First-principles data

Compound; Symmetry; Theory; Mass per unit volume [g cm⁻³]; Nearest-neighbor distance averaged over all atoms [Å]; Unit-cell parameter a [Å]; Lattice parameter c [Å]; Closest interatomic contact involving germanium [Å]; expt.
germanium selenide (GeSe); P6₃mc; rev-vdW-DF2; 4.426; 2.610; 4.747; 5.830; 2.610; GeSe (orthorhombic, Pnma): density 5.6 g/cm³ (298 K)